Computed values

| Crystal | Symmetry | System | Theory | Distance from the S atom to its nearest neighbour, Mg (charge +1) [Å] | Displacement of the S atom from the lattice site (charge +1) [Å] |
|---|---|---|---|---|---|
| MgO | Fm-3m | S on O's site | r2SCAN meta-GGA | 2.31 | 0.00 |